Calculated properties

1. FeAuSb4 in P21/c: DFT (r2SCAN) largest sphere-integrated spin magnetic moment 2.05 Bohr magnetons, energy difference E_non-AM − EAM between the most stable non-altermagnetic and altermagnetic orders -15 meV per magnetic atom
2. CeMoO4Cl in P21/c: r2SCAN+U shifted to the HSE06 gap long-wavelength limit of the optical refractive index n∞ 2.07, high-frequency dielectric constant 4.27, index of refraction at 589 nm 2.13, birefringence Δn at long wavelengths 0.068, Δn(589 nm) 0.078, direct absorption edge (α = 1 μm⁻¹) 2.78 eV
3. Cu₂ZrS₃ in P2₁/m: r2SCAN+rVV10 shifted to the HSE06 gap long-wavelength limit of the optical refractive index n∞ 2.90, high-frequency dielectric constant 8.44, index of refraction at 589 nm 3.49, birefringence Δn at long wavelengths 0.528, Δn(589 nm) 0.651, direct absorption edge (α = 1 μm⁻¹) 1.42 eV
4. LiSr₄Mo₃O₁₂ in Im3̄m: r2SCAN+U closest Mo–O contact distance 1.87 Å, closest Li–O contact distance 2.11 Å, closest Sr–O contact distance 2.82 Å